{"compound": "wurtzite AlN with 16.7% Ca and 16.7% Hf on the cation sublattice", "system": "(0001) film, -1% biaxial strain, one Al₃₂Ca₈Hf₈N₄₈ SQS, single-domain", "method": "DFT (LDA)", "remark": "the same calculation in r2SCAN+rVV10 missed its lab check", "piezoelectric constant d33,f of a clamped film (along its normal) [pm/V]": 7.46}
{"compound": "bimolecular gas-phase addition step HCl + OsO₄ → OsO₃(OH)Cl", "method": "transition-state theory with Eckart tunneling on CCSD(T)//ωB97X-D3(BJ)", "remark": "not checked against measurements; may be far slower at low pressure; its basis overbinds saddles with such heavy atoms, so the barrier is probably too low", "log10 of the rate constant in cm³ molecule⁻¹ s⁻¹ (100 °C, high-pressure limit)": -25.4, "log10 of the rate constant in cm³ molecule⁻¹ s⁻¹ (200 °C, high-pressure limit)": -22.7, "log10 of the rate constant in cm³ molecule⁻¹ s⁻¹ (300 °C, high-pressure limit)": -20.9, "log10 of the rate constant in cm³ molecule⁻¹ s⁻¹ (400 °C, high-pressure limit)": -19.6}
{"compound": "amorphous In-Zn oxide (In:Zn = 1:1)", "system": "Zn atom (bonded to 5 O; 3.74 Å from the defect) at an O vacancy (charge 0; the missing O was bonded to 3 In and 1 Zn; nearest metals Zn at 1.8 Å, In at 2.0 Å, In at 2.5 Å, In at 2.7 Å and Zn at 2.8 Å)", "method": "DFT (r2SCAN)", "remark": "not checked against measurements; a learned potential made the glass; with the core hole its sign may differ", "initial-state Zn 1s binding-energy shift (relative to its element's mean in the defect-free film) [eV]": 0.20, "initial-state Zn 1s binding-energy shift (relative to the same atom without the defect) [eV]": 0.17}
{"compound": "clean copper (111) surface", "system": "reaction [I]* + HfCp(NMe2)3 → NMe2* + [I]Hf(C5H5)(NMe2)2 (HfCp(NMe2)3 = (cyclopentadienyl)tris(dimethylamido)hafnium) at a full inhibitor layer of iodoethane (bound by EtI → C2H5* + I*; 2.7 per nm²), surface cell area 1.48 nm²", "method": "rev-vdW-DF2//r2SCAN+rVV10", "remark": "not checked against measurements; from a constrained structure, not a true saddle", "transition-state energy (relative to the separated reactants) [eV]": 1.35, "activation barrier (from the adsorbed state) [eV]": 2.04}
{"compound": "the aqueous cleavage of the Si-O bond of SiH3-OSiH3 (a cluster model of hydrogen silsesquioxane) by HF with H3O⁺", "system": "3 further explicit waters, etchant at 1 mol/L, its parts already together, associative path", "method": "ωB97M-V/SMD//B3LYP-D4", "remark": "this method missed its lab check; the change with temperature is unreliable", "Gibbs energy barrier at 80 °C (largest rise from the reactants or any minimum reached first) [kJ/mol]": 64.6, "log10 of the Eyring rate per bond in s⁻¹ (80 °C, 1 mol/L of preassociated etchant)": 3.3}
{"compound": "cyclic adsorbate cyclo[C(CH₂)CHCHCHCH] on a Rh(211) slab", "method": "detailed balance with unit sticking on RPBE//rev-vdW-DF2", "remark": "the same calculation in rev-vdW-DF2 missed its lab check on binding energies", "log10 of the desorption rate constant in s⁻¹ (200 °C)": -3.1, "log10 of the desorption rate constant in s⁻¹ (300 °C)": 0.6, "log10 of the desorption rate constant in s⁻¹ (400 °C)": 3.2}
{"compound": "cubic yttria", "space_group": "Ia-3, no. 206", "system": "nitrogen–hafnium complex (N_O–Hf_Y), charge state +1, C1 symmetry", "method": "RPBE at r2SCAN's lattice", "bond length N-Hf (at the defect) [Å]": 2.128}
{"compound": "CH₄* → CH₃* + H* on Al/Co-terminated CoAl(110)", "method": "RPBE//rev-vdW-DF2", "activation barrier from the adsorbed reactant [eV]": 0.93, "energy of the transition state relative to the gas-phase reactant [eV]": 0.98}
{"compound": "Ir(111), with a quarter layer of O in fcc hollows (2×2)", "system": "C atom (bonded to H, C and N, and to Ir of the surface) of intact adsorbed pyrrole, coverage 0.98 per nm²", "method": "RPBE ΔSCF on r2SCAN+rVV10 geometries", "remark": "its lab check passed, but had no case like this; a bond of the surface opens", "core-level C 1s binding energy (from the Fermi level, calibrated to one measured line) [eV]": 285.11}
{"compound": "gaseous CoCp(NH3)", "system": "name: ammine(cyclopentadienyl)cobalt", "method": "B2GP-PLYP-D3(BJ)//ωB97X-D3(BJ)", "remark": "not checked against measurements", "vertical ionization energy [eV]": 6.14, "adiabatic ionization energy [eV]": 6.15}
{"compound": "TiCl₄(ads) on bare monoclinic-phase ZrO₂(001)", "system": "adsorbed as the whole molecule, 0.93 per square nanometre", "method": "HSE06-D3//r2SCAN+rVV10", "remark": "not checked against measurements; the surface is metastable, as it has a lower form; at best metastable, as a reacted form is lower in r2SCAN+rVV10", "adsorption energy (negative if bound) [eV]": -3.40}
{"compound": "GaN(0001), with OH on three in four of the top Ga atoms and H2O on the rest", "system": "butanethiol adsorbed, 1.05 nm² cell, gas at 10 Pa", "method": "transition-state theory on optB88-vdW//r2SCAN+rVV10", "remark": "not checked against measurements; the polar slab has an unscreened field; the slab has a lower form", "log10 of the equilibrium fractional coverage by the intact molecule, ignoring reactions (250 °C)": -6.8}